{"formula": "Sc₃InAl₃N₇", "sg": "Cm", "case": "point defect Pb_Sc (site 3 of 3), 1 in 9", "xc": "HSE06 hybrid DFT", "remark": "doubtful: the cells may differ in a second way, such as a distortion that only some of them made, so their differences needn't come from the stated change", "theoretical largest spacing between adjacent energy levels near the Fermi level [eV]": 1.332, "theoretical energy gap between occupied and unoccupied states [eV]": 0.820}
{"formula": "TiSn₄S₅Se₅", "case": "point defect Vac_Se× (site 4 of 5) in a sheet, 30-atom cell", "xc": "HISS", "remark": "doubtful", "conduction band minimum below the vacuum level [eV]": 5.3}